Calculated properties

ωB97M-V/SMD//B3LYP-D4 with 12 explicit outer waters run on the aqueous half-reaction [MoO3F2(H2O)]²⁻ + e⁻ ⇌ [MoO2F2(OH)2]³⁻ (remark: the method's mean absolute error on like measurements is 0.19 V) finished: standard reduction potential vs SHE = -0.91 V
ωB97M-V/SMD//B3LYP-D4 with 12 explicit outer waters run on aqueous half-reaction [Sn(C2O4)(OH)2(H2O)2] + 2 e⁻ ⇌ [Sn(C2O4)(OH)2]²⁻ + 2 H2O, ligand, in any protonation state: oxalate (remark: the method's mean absolute error on like measurements is 0.19 V) finished: standard reduction potential vs SHE = -0.25 V